Computed values

(100) orthorhombic AgAuTe surface (Cmcm), 4.4 Å thick film by PBEsol → electron affinity (EA) 3.52 eV
ScInO3 (R-3), (0001) surface, 14.5 Å film by PBE → electron affinity (EA) 3.28 eV